DFT results

ZnBaGe3 in No. 107 was studied in DFT-PBEsol (remark: without LO-TO splitting), where its top optical phonon equals 204 cm⁻¹.